Simulation summary

| Crystal | Space group | Method | Result |
|---|---|---|---|
| Tl3YAc2Se6 | C2/m | r²SCAN+rVV10 | electric field gradient V_zz at Y 1.07 ×10²¹ V/m²; Y quadrupolar asymmetry parameter η_Q 0.40; electric field gradient V_zz at Ac 10.4 ×10²¹ V/m²; Ac quadrupolar asymmetry parameter η_Q 0.20 |
| tetragonal Si1 Ti3 | I-4 | r²SCAN | average volume per atom 16.3 A^3/atom |
| rhombohedral Ag1 Au2 Ba1 | R-3m | r²SCAN | unscreened free-carrier plasma energy ħω_p 4.14 eV; lowest bare plasma energy over all polarisations 2.27 eV; lowest plasmon energy ħω_pl 6.88 eV; localized surface plasmon resonance quality factor −ε_1/ε_2 at 633 nm 0.58; solar absorptance of an opaque sample 46 %; light transmittance τ_v of a 10 nm layer 43 % |
| tetragonal Al1 La2 Pd4 Si3 | P-4m2 | r²SCAN | number of 3p electrons per aluminum atom in filled states 2.1; centre of gravity of the occupied Al 3p states with respect to the Fermi energy -3.24 eV; number of 3p electrons per silicon atom in filled states 2.9; centre of gravity of the occupied Si 3p states with respect to the Fermi energy -3.14 eV |